DFT results

HSE06 on r²SCAN geometries run on Ca-doped GaAs (F-43m, 6.9×10²⁰ cm⁻³, 3.12% of Ga sites substituted), non-SOC calculation, ordered array of neutral impurities, host at its undoped r2SCAN lattice constants (remark: not checked against measurements) finished: VBM position above EF = 0.175 eV, εc − εF = 1.450 eV
ωB97M-V/SMD//B3LYP-D4 run on aqueous cleavage of the Si-O bond of Si(OH)-O at a corner of the cube Si8O12, whose other corners bear H (a cluster model of SiO2) by HF2⁻, 3 extra explicit H2O, [etchant] = 1 M, associative pathway (remark: this method missed its lab check) finished: activation free energy at 25 °C (largest rise from the reactants or any earlier minimum) = 51.9 kJ/mol, log10 of the per-bond transition state theory rate in s⁻¹ at 25 °C in 1 M etchant = 3.7, log_10 of the per-bond second-order Eyring rate constant (M⁻¹ s⁻¹) at 25 °C in the dilute limit = 3.7
ωB97X-D3(BJ) run on reactant complex of the gas-phase protolysis Mo((CH3)3CN)2(N(CH3)2)2 + CH3OH → Mo((CH3)3CN)2(N(CH3)2)(CH3O) + HN(CH3)2, singlet state finished: length of the Mo–N bond that is cleaved in the reaction = 1.98 Å, Mayer bond order of the Mo–N bond broken in the reaction = 0.71, length of the H–O bond that is cleaved in the reaction = 0.98 Å, Mayer bond order of the H–O bond broken in the reaction = 0.89, molybdenum–oxygen distance for the bond that the reaction forms = 3.70 Å, Mayer bond index of the Mo-O bond that the reaction creates = 0.06
r2SCAN meta-GGA run on Ga at the Cu Σ3 (112)[1-10] symmetric tilt GB (fcc), one segregated atom for every 0.63 nm² of boundary (remark: not checked against measurements) finished: solute segregation energy at the fracture surface, lowest-energy site of both surfaces, relative to a substitutional site in bulk Cu (negative means attraction to the surface) = -0.48 eV
r2SCAN meta-GGA run on layered hexagonal (held flat) Al0.67Sc0.33N with Zn on 4.17% of the cation sites and Si on 4.17% of the cation sites, stress-free, one quasi-random Al28Sc16Si2Zn2N48 cell (remark: not checked against measurements) finished: energy relative to the wurtzite phase = 95.2 meV per formula unit
GGA-PBEsol run on Ca-Sn co-doped wurtzite AlN with 4.17% Ca and 4.17% Sn on the cation sites, fully relaxed, one Al44Ca2Sn2N48 SQS, uniform switching through the layered hexagonal (P6_3/mmc) structure (remark: not checked against measurements) finished: polarization reversal barrier = 201.6 meV per formula unit, energy difference between the reversed and initial states at fixed dopant positions = 3.8 meV per formula unit, c-axis spontaneous polarization, half the polarization change on switching = 129.9 μC cm⁻²
HSE06 on r²SCAN geometries run on AlN [P63mc], cleavage through a sheet of Si on N sites in the (10-10) plane, wurtzite structure, 1.62 Si per nm² or 1 per 4 primitive cells of the plane, neutral cell, cut between atomic planes 1.79 Å apart, with Al and N outermost on both sides (remark: not checked against measurements; may depend on the slab's thickness) finished: change in relaxed work of separation per Si atom (bulk-to-surface segregation energy, negative if embrittling) = -4.98 eV, change in relaxed work of separation ΔW_sep/W_sep,0 relative to the pure crystal = -27.6 %, relaxed W_sep (total for the two surfaces) = 3.38 J/m²
optB88-vdW on rev-vdW-DF2 geometries run on clean β-Mo2N(001) slab, ordered monolayer of the amine C18H39N (R-NH2 → RNH2*, R = octadecyl), areal density 5.54 nm⁻², 1-molecule supercell (remark: this kind of calculation missed its lab check; r2SCAN+rVV10's magnetism here may be an artefact; such changes were mostly too negative; noisy by about 0.05 eV; its size may be too small, as electrons can leak through the layer) finished: work-function modification Δϕ due to the coating = -2.52 eV